HSE06 run on Mg4SSe2Te (#5) finished: calculated band gap = 3.25 eV